Calculated properties

Compound; System; Functional; Remark; Result
gaseous CF3CF=CH2; name: 2,3,3,3-tetrafluoropropene; CCSD(T)//ωB97X-D3(BJ); -; "vertical ionization energy 11.37 eV; adiabatic ionization energy 10.87 eV"
gaseous SiCl2(PH3); name: dichloro(phosphine)silicon; PBE0-D3(BJ)//ωB97X-D3(BJ); not checked against measurements; "vertical ionization energy 8.45 eV; adiabatic ionization energy 7.70 eV; adiabatic electron affinity (the anion is in loosely held pieces) 1.04 eV; anion vertical detachment energy (the anion is in loosely held pieces) 1.70 eV"
gaseous In(SH)2; name: bis(sulfanyl)indium; PBE0-D3(BJ)//ωB97X-D3(BJ); not checked against measurements; "vertical ionization energy 8.05 eV; adiabatic ionization energy 7.18 eV; vertical electron affinity 2.00 eV; adiabatic electron affinity 2.53 eV; anion vertical detachment energy 2.86 eV"
gaseous Si(iBu)Cl2; name: dichloro(isobutyl)silicon; CCSD(T)//ωB97X-D3(BJ); not checked against measurements; "vertical ionization energy 8.14 eV; adiabatic ionization energy 6.95 eV; vertical electron affinity 1.33 eV; anion vertical detachment energy 2.98 eV"
gaseous CF2=CH; name: 2,2-difluorovinyl radical; B2GP-PLYP-D3(BJ)//ωB97X-D3(BJ); not checked against measurements; "vertical ionization energy 10.65 eV; vertical electron affinity 1.23 eV; anion vertical detachment energy 2.55 eV"
gaseous Se(NH2); name: amidoselenium; ωB97M-V//ωB97X-D3(BJ); "not checked against measurements; spin-contaminated"; "vertical ionization energy 8.64 eV; adiabatic ionization energy 8.53 eV"
gaseous Mo(NtBu)2(OH); name: bis(tert-butylimido)(hydroxo)molybdenum; r²SCAN-D4//ωB97X-D3(BJ); not checked against measurements; "vertical ionization energy 7.36 eV; adiabatic ionization energy 6.86 eV; vertical electron affinity 0.93 eV; adiabatic electron affinity 1.15 eV; anion vertical detachment energy 1.15 eV"
gaseous GaMe(OiPr); name: isopropoxo(methyl)gallium; ωB97M-V//ωB97X-D3(BJ); not checked against measurements; "vertical ionization energy 7.37 eV; adiabatic ionization energy 6.32 eV; vertical electron affinity 0.96 eV; adiabatic electron affinity 1.53 eV; anion vertical detachment energy 1.81 eV"